Computed values

According to PBE0-D4//rev-vdW-DF2, solid Al(hmds)2(C7H13N)H (C7H13N has SMILES C1CN2CCC1CC2) (molecular crystal, SG P$\bar{1}$, 2 f.u./primitive cell, hypothetical packing modeled on the Ga analog) (remark: the same calculation in rev-vdW-DF2 missed its lab check on differences between like compounds; melting and decomposition are ignored; this method overstates metal-organics' vapor pressures, on average over tenfold) has a log10(p$_{vap}$/Pa) at 25 °C of -4.7, a log10(p$_{vap}$/Pa) at 200 °C of 3.3, a log10(p$_{vap}$/Pa) at 250 °C of 4.5, a log10(p$_{vap}$/Pa) at 300 °C of 5.6 and a temperature giving 1 Torr saturation vapor pressure over the solid of 436 K. According to PBEsol on r2SCAN geometries, Pt on W's site in amorphous W36Si14N50 (mean over sites) (remark: not checked against measurements; a learned potential made the glass; the glass settled further at some sites) has a ΔE$_{sub}$, reference: bulk Pt, bulk W of 0.31 eV. According to DFT-r2SCAN, antimony diffusing by the vacancy mechanism in NiAl (#221) (substitutional on the Al site, paired with V_Al) (remark: not checked against measurements; in the lowest pair an atom of Ni has filled the Al vacancy and left its own site empty) has an E$_{b}$(solute–vacancy), with E$_{b}$ > 0 for attraction of 0.71 eV. According to DFT-HSE06, a complex of carbon replacing oxygen and aluminum replacing zirconium in monoclinic ZrO$_{2}$ (charge +2, spin 1/2, on the O site with 3 Zr at a mean 2.09 Å, about C1 symmetry, nucleus: O with 1 C at 1.38 Å and 2 Zr at 2.13 to 2.19 Å, 1.38 Å from the atom with the most spin) has a ¹⁷O A$_{iso}$ of -5.85 MHz, an anisotropic part b of the ¹⁷O hyperfine interaction (A∥ = a$_{iso}$ + 2b) of -10.8 MHz, a ¹⁷O quadrupolar coupling constant C$_{Q}$ of -6.79 MHz, an EFG asymmetry parameter η of 0.80, a local spin population from Voronoi analysis of 0.069 electrons and a local s-channel spin population (PAW-sphere projection) of 0.001 electrons. According to r2SCAN+rVV10, Ba-doped monoclinic HfO$_{2}$ (P21/c) with Ba on 6.25% of cation sites and charge-compensating vacancies on 3.12% of O sites (coherent with the (111) plane of the polar phase at +2% biaxial strain, in its own most stable orientation, one SQS supercell (Hf$_{30}$Ba$_{2}$O$_{62}$)) (remark: the monoclinic phase is strongly distorted) has a mean Born dynamical charge of Ba of 2.80 e, a mean Born dynamical charge of Hf of 5.14 e and a mean Born dynamical charge of O of -2.58 e. According to transition-state theory with Eckart tunneling on ωB97M-V//ωB97X-D3(BJ), the gas-phase insertion SiF4 + SiF2 → SiF3SiF3 (remark: this method missed its lab check on rates; may be far slower at low pressure) has a log10 of the fraction of collisions leading to reaction at 100 °C (high-pressure limit) of -16.5, a log10 of the fraction of collisions leading to reaction at 200 °C (high-pressure limit) of -13.9, a log10 of the fraction of collisions leading to reaction at 300 °C (high-pressure limit) of -12.2 and a log10 of the fraction of collisions leading to reaction at 400 °C (high-pressure limit) of -11.0. At the HSE06 on r2SCAN geometries level, an O atom (bonded to 2 In and 1 Zn; 3.18 Å from the defect) at an O vacancy (charge +2; the missing O was bonded to 2 In and 1 Ga; nearest metals Ga at 1.8 Å, In at 2.4 Å, In at 2.6 Å, Zn at 3.2 Å and In at 3.5 Å) in amorphous In-Ga-Zn oxide (In:Ga:Zn = 5:1:6) (remark: such values missed their lab check; a learned potential made the glass) shows a nuclear quadrupole coupling constant C_Q of ¹⁷O of 6.68 MHz. At the TASK level, oxygen interstitial near the heterointerface of an amorphous HfO$_{2}$ film on amorphous InGa$_{3}$Zn$_{2}$O$_{8}$ (0.1 Å into amorphous HfO$_{2}$ from interface 2, bonded to 1 In + 2 O at charge +2 and to 2 Ga + 1 In + 1 Zn at charge -2) (remark: one site in one model; shallow levels aren't counted; the defect moves or rebonds away from this site) shows a stable charge state at the VBM of amorphous InGa$_{3}$Zn$_{2}$O$_{8}$ of 0.00 e and a thermodynamically stable charge state for E$_{F}$ at the a-InGa$_{3}$Zn$_{2}$O$_{8}$ CBM of -2 e. According to transition-state theory on r2SCAN+rVV10, the reaction O-SiH2(OH)* + H2O → O-SiH(OH)2* + H2 (co-reactant's ligand exchange; following O-H* + SiH2(NEt2)2 → O-SiH2(NEt2)* + HNEt2 and then O-SiH2(NEt2)* + H2O → O-SiH2(OH)* + HNEt2; the grafted Si is bonded to one O of the surface) on SiO$_{2}$(101) (α-cristobalite, 4.9 single silanols/nm²) (simulation box cross-sectional area: 1.63 nm2) (remark: this method missed its lab check on barriers; a higher saddle may lie on the way) has a log10(r/s⁻¹) per free site from the gas at 1 Torr and 100 °C of -7.0, a log10(r/s⁻¹) per free site from the gas at 1 Torr and 200 °C of -5.5, a log10(r/s⁻¹) per free site from the gas at 1 Torr and 300 °C of -4.5, a log10(r/s⁻¹) per free site from the gas at 1 Torr and 400 °C of -3.8, a base-10 log of the elementary-step rate constant, in s⁻¹, from the adsorbed initial state at 100 °C of -5.6 and a base-10 log of the elementary-step rate constant, in s⁻¹, from the adsorbed initial state at 200 °C of -2.1. At the DFT-PBEsol level, NbSi$_{2}$ (#180) (C40, tension ∥ [10$\bar{1}$0], all other σ$_{ij}$ = 0) (remark: the same calculation in r2SCAN missed its lab check) shows an ideal tensile strength σ$_{ideal}$ at the first Cauchy stress maximum of 26.8 GPa. According to DFT-HSE06, yttrium replacing hafnium in HfZrO$_{4}$ (#7) (polar orthorhombic, layer-by-layer Hf/Zr ordering on (001), defect charge 0, total spin 1/2, defect point group ≈ C1) (remark: a lower, rearranged state exists; the defect's images may have set the spin's place) has a spin population summed over all Hf atoms of -0.03 electrons, a spin population summed over all O atoms of 1.04 electrons, a spin population summed over all Y atoms of 0.00 electrons and a spin population summed over all Zr atoms of -0.01 electrons. At the r2SCAN-D4/SMD//B3LYP-D4 level, the oxidation of the Si-Si bond in the silicon cluster model Si(SiH$_{3}$)$_{2}$F-SiH$_{3}$ by H$_{2}$SO$_{5}$ in aqueous solution (stepwise oxidation by 1 molar preassociated etchant with 3 added explicit waters) (remark: this method missed its lab check) shows a Gibbs energy change ΔG for forming the prereaction complex from the separated reactants at 25 °C of 29.2 kJ/mol, a ΔG(INT) vs. separated reactants (adduct, 25 °C) of 82.9 kJ/mol, a Gibbs free energy of TS2 (Si–O formation, Si–Si and O–O cleavage, H transfer) relative to the separated reactants at 25 °C of 75.7 kJ/mol and a relative free energy of the product complex (PC) at 25 °C, with the sum of the isolated reactants set to zero of -477.9 kJ/mol.